First-principles data

When KTa(BO3)2 (#148) is calculated with HSE06, the calculated least direct gap is 5.16 eV.